First-principles data

crystal; space group; system; theory; remark; E_vac − E_CBM [eV]; measured
(0 1 0)-oriented AlGa5P6 surface; No. 8; d_slab = 17.5 Å; HSE06@PBE; -; 4.02; -
MgZnSSe; R3m; (11-20) surface, 4.0 Å film; DFT (PBE); -; 3.33; -
Bi2Sb2S3Te3; No. 8; 2D sheet, 1L nanosheet; PBEsol+D3(BJ); -; 4.60; -
MoSeTe; No. 164; 2D sheet, 5L; PBE+D3(BJ); doubtful; 3.72; -
(11-20)-oriented SnGeSeTe surface; No. 160; d_slab = 4.2 Å; DFT (PBE); -; 3.84; -
(0001)-oriented phenacite-type Ge3N4 surface; -; d_slab = 7.8 Å; rev-vdW-DF2; -; 5.55; -
BN; -; C substituting for N (C_N) in a sheet, 1 in every 16 substituted; HSE06 hybrid DFT; -; 4.19; -
chalcopyrite CuInSe2; I-42d; (110) surface, 4.1 Å film; r2SCAN meta-GGA; -; 3.85; CuInSe2 (I-42d): electron affinity = 4.58 eV